Computed values

At the transition-state theory on HSE06-D3(BJ)//r²SCAN+rVV10 level, the reaction O-H* + Ru(acac)3 → O-Ru(acac)2* + Hacac (Ru(acac)3 = tris(acetylacetonato)ruthenium) at a full inhibitor layer of (dimethylamino)trimethylsilane (bound by SiMe3(NMe2) + H* → SiC3H9* + C2H7N; 0.7 per nm²) on methylated amorphous SiO2 (a model of SiOCH), with 2.8 Si-CH3 and 1.4 OH per nm² (1.45 nm² cell, gas at 10 Pa) (remark: not checked against measurements; one patch of a glass that a learned potential made; the separated products may be too high; the slab may have a lower form; with estimated vibrations) shows an Ea for desorption of the gaseous product (Arrhenius, 250 °C) of 0.62 eV and a log10(k_des/s⁻¹) of the gaseous product at 250 °C of 12.0.
At the transition-state theory on rev-vdW-DF2//r²SCAN+rVV10 level, the reaction OH* + HexSH → C6H13S* + H2O (HexSH = hexanethiol) on amorphous HfO2 film surface with an areal OH density of 6.7/nm² (A = 1.19 nm², P = 10 Pa) (remark: not checked against measurements; one patch of a glass that a learned potential made) shows an Ea for desorption of the gaseous product (Arrhenius, 250 °C) of 0.62 eV and a log10(k_des/s⁻¹) of the gaseous product at 250 °C of 10.4.
At the transition-state theory on rev-vdW-DF2//r²SCAN+rVV10 level, the reaction C11H19O2* + H2 → Hthd + H* at a full inhibitor layer of 2,2,6,6-tetramethyl-3,5-heptanedione (enol) (bound by Hthd + NH2* → C11H19O2* + NH3; 1.7 per nm²) on amorphous Si3N4 film surface with NH2 and NH site densities of 4.3 and 4.3 nm⁻², respectively (A = 1.16 nm², P = 10 Pa) (remark: r2SCAN+rVV10 missed its lab check on layers' densities and losses; its edge-sharing tetrahedra may be unusually reactive; one patch of a glass that a learned potential made; the slab has a lower form) shows an Ea for desorption of the gaseous product (Arrhenius, 250 °C) of 0.62 eV and a log10(k_des/s⁻¹) of the gaseous product at 250 °C of 12.3.